[evGW0@r²SCAN] ordered In0.2Ga0.2Al0.6P (No. 8), neutral antisite Ga on the Al sublattice (GaAl) (site 1 of 3), calculated in a cell of 30 atoms: calculated widest gap near the Fermi level = 1.757 eV, calculated gap between filled and empty levels = 1.757 eV
[r2SCAN] Ga3NiSc3Si2 (No. 157): density of states within about 0.4 eV of the Fermi level = 0.418 states/eV per atom
[HSE06] Ba2BiCaO6 (No. 148): density of states within about 0.4 eV of the Fermi level = 0.716 states/eV per atom
[PBEsol] Li2LuS4Y (No. 119): mean electron mass = 0.35 electron masses
[PBEsol] AlAu3Pd (No. 12), neutral Pd monovacancy (VPd), calculated in a cell of 30 atoms: density of states within about 0.4 eV of the Fermi level = 0.317 states/eV per atom
[r²SCAN+rVV10] MoSe2Te2V (No. 156), substitutional Sc on the vanadium site (Sc(V)), substituted fraction x = 1/4: lattice constant a = 3.472 Å, lattice constant c = 13.56 Å, mean distance from the doped site to its 6 nearest neighbours = 2.742 Å, change in volume per atom = 1.965 %
[PBEsol] WRu4Al3 (I4/mmm), neutral Al vacancy (site 2 of 2), 32-atom cell: density of states within about 0.4 eV of the Fermi level = 0.557 states/eV per atom
[r2SCAN] Al3Cu3Se8Si (No. 81): volume = 22 Å³ per atom
[r2SCAN] Ti3ZnCN (P-3m1), Se substituting for C, 1 in 8: lattice constant a = 3.086 Å, lattice constant c = 18.21 Å, mean distance from the doped site to its 6 nearest neighbours = 2.343 Å, change in volume per atom = 2.512 %
[HISS] AgF6Te (No. 225), neutral Ag monovacancy (VAg), calculated in a cell of 32 atoms: density of states within about 0.4 eV of the Fermi level = 0.199 states/eV per atom
[r²SCAN+rVV10] Mo4S2Se3Te3 (P1), neutral Te-on-S antisite (site 2 of 2), 24-atom cell: mean outward shift of the defect site's first shell of neighbours = 0.079 Å, largest shift of a host atom = 0.121 Å
[r2SCAN] Ca5MgSe6 (No. 189) (remark: doubtful: the cell and its end members may not have kept one structure): energy of mixing from MgSe and CaSe in the P63mc structure = 25.59 meV/atom
[HSE06] LiCdPSe4 (I-4), neutral P vacancy, 35-atom cell: calculated gap between filled and empty levels = 1.108 eV, net spin moment of the cell = 1 μB, largest spin moment on one atom = 0.257 μB
[r2SCAN] GaHf5 (No. 65): lattice constant a = 4.342 Å, lattice constant b = 13.29 Å, lattice constant c = 4.313 Å
[r2SCAN] SrPbCu4O6 (C2/m): volume = 13 Å³ per atom
[HSE06] CoC4N2H4Cl2, substitutional Si on the C site (SiC) in a sheet, substituted fraction x = 1/8 (remark: doubtful: the run may have ended in a false, metastable or unconverged electronic or spin state): ionization potential = 6.4 eV